Calculated properties

Formula	Symmetry	Method	Remark	Result
BeCrOs2	Fm-3m, no. 225	r²SCAN	the magnetic order is undecided	magnetic moment 0.09 μB per atom
BePdS2	P42/mmc	r²SCAN	-	Debye mean of the sound speeds 3.09 km/s; highest sound speed in any direction 6.50 km/s; lowest sound speed in any direction 2.38 km/s; acoustic impedance of a polycrystal 26.0 MRayl; least lattice thermal conductivity at 300 K by Cahill's model 0.86 W/(m K)
UTaB4	P6/mmm	r²SCAN	the magnetic order is undecided	magnetic moment 0.00 μB per atom
ThTeO5	Immm	r²SCAN	-	calculated least direct gap 2.76 eV
BiBr2O2Sc	Pmma, no. 51	r²SCAN+rVV10, averaged at 300 K	-	mean hole mass 1.06 mₑ
CdLi2NaTl2	P4/mmm, no. 123	r²SCAN	-	plasma energy in r2SCAN 7.18 eV; resistivity at 300 K of a square wire 8 nm wide in r2SCAN 22.0 μΩ cm; phonon-limited resistivity at 77 K by Ziman's formula in r2SCAN 3.90 μΩ cm; rise of the phonon-limited resistivity with temperature at 300 K in r2SCAN 0.34 % per K; Drude lifetime of the electrons at 300 K in r2SCAN 5.5 fs; ratio of the highest to the lowest resistivity by direction in r2SCAN 1.6
NaP2Re	P63/mmc, no. 194	r²SCAN+rVV10	-	formation energy -0.46 eV per atom
NaLi2Ni2N2	Cmmm	r²SCAN+rVV10, from the optical spectrum	-	plasma energy of the free electrons 5.15 eV